* FeNiPt<sub>2</sub> (space group P4/mmm, tetragonal), transition: Curie: r2SCAN linear response Curie-Weiss temperature by linear response 430 K
* Th<sub>2</sub>Co<sub>9</sub>Ni<sub>8</sub> (space group R-3m, rhombohedral), transition: Curie: r2SCAN linear response Curie-Weiss temperature by linear response 2113 K, magnon bandwidth by linear response 859 meV, spin-wave stiffness by linear response 717 meV Å²